Calculated properties

- Zr4Co4BiSb3 (space group P-43m, no. 215): PET-OMat-S (machine-learned potential) cell volume per atom 19.2 Å3/atom
- ZrW2MoN4 (space group P2/m), -3% biaxial strain in the (001) plane, other dimensions held: GGA-PBEsol density of states N(E) averaged over approximately EF ± 0.2 eV 0.385 states/eV per atom, strain energy Es 51.95 meV atom⁻¹, average in-plane stress (tensile positive) -28.39 GPa
- CdMnO2 (space group C2/m, no. 12), uniaxially strained by -0.8% along [100]: GGA-PBE longest Cd–neighbour distance in the first coordination sphere 2.409 Å, mean strain normal to the load axis 0.253 %
- Mg2ZnO3 (space group P-6m2, no. 187): PBE0 computed direct band gap 4.920 eV
- ordered Ta0.75Nb0.25N (space group Pmm2, no. 25): GGA-PBE a 2.952 Å, b 5.787 Å, c-axis lattice parameter 5.113 Å, density 13.15 g/cm³, mean NN distance 2.232 Å
- ordered W0.25Mo0.75S2 (space group Pmm2, no. 25): PBE+D3(BJ) bulk modulus B0 63 GPa
- diamond-cubic Ge (space group Fd-3m): r²SCAN density 5.272 g/cm³, mean NN distance 2.458 Å, a 5.677 Å, average distance from the Ge site to its 4 nearest neighbors 2.458 Å [expt.: density = 5.36 g/cm³ (diamond, 293 K), a = 5.65 Å (diamond, 290 K)]
- SrPbTiSnO6 (space group R3m, no. 160), uniaxially strained by +0.75% along [0001]: GGA-PBE a 5.692 Å, c-axis lattice parameter 14.18 Å, density 6.982 g/cm³, mean NN distance 2.131 Å, smallest first-neighbour distance of strontium 2.796 Å, longest Sr–neighbour distance in the first coordination sphere 2.959 Å
- In2Al2AsPSb2 (space group Pmm2), -3% uniaxial strain along [100]: PBE0 (remark: doubtful: the run may have ended in a false, metastable or unconverged electronic or spin state) computed direct band gap 0.361 eV
- Bi5SbSe6 (space group P3m1), on the lattice of Bi5SbTe6: PBE+D3(BJ) mean NN distance 2.969 Å, average distance from the Se site to the atoms in its nearest-neighbour shell 3.071 Å
- Be12Fe (space group I4/mmm): GGA-PBE density of states N(E) averaged over approximately EF ± 0.4 eV 0.215 states/eV per atom
- Cu2ZnSiTe4 (space group I-42m), at 4 GPa: GGA-PBEsol cell volume per atom 24.6 Å3/atom